transition-state theory with Eckart tunneling on ωB97M-V//ωB97X-D3(BJ) gives the gas-phase protolysis TiBr2I2 + HI → TiBrI3 + HBr (remark: this method missed its lab check on rates) a log10 rate constant (cm3 molecule-1 s-1, 100 °C, high-P limit) of -23.7, a log10 rate constant (cm3 molecule-1 s-1, 200 °C, high-P limit) of -21.4, a log10 rate constant (cm3 molecule-1 s-1, 300 °C, high-P limit) of -19.9 and a log10 rate constant (cm3 molecule-1 s-1, 400 °C, high-P limit) of -18.8.

PBEsol (partly with r²SCAN force constants) + T-matrix and Boltzmann transport predicts that H substituting for Sb (HSb) in AlSb (F4̄3m) (neutral, H relaxed off the site, like an interstitial beside a vacancy, 1e20 defects/cm³) (remark: the same calculation in r2SCAN missed its lab check; rough, as an atom is too loosely held to be harmonic) has a phonon thermal conductivity at 300 K with the defect's mass mismatch but unchanged force constants of 25.6 W m⁻¹ K⁻¹ and a lattice thermal conductivity κ_L at 300 K including only the force-constant perturbation of the defect of 7.42 W m⁻¹ K⁻¹.